Task: estimate the rVV10 result for BiAsSb2S6 [Cm, No. 8].
Answer: electron effective mass m* 0.27 m0

Q: What does DFT (PBE) give for the (11-20) face of ZnHgSe2 [P3m1, No. 156] (film 8.5 angstroms in thickness)?
A: The surface energy σ is 0.12 J/m^2.